Calculated properties

## monoclinic GaIn2BN4 (space group Pm)
vdW-DF-cx results
reciprocal of the direction-averaged inverse hole effective mass: 0.235 m_e

## Fe3Co2Pd2 (space group R3m), -2.4% uniaxial strain along [0001]
EAM (force field) results
energy difference ΔE with respect to the unstrained lattice: 4.990 meV per atom
σ_uniaxial (tensile > 0): -5.311 GPa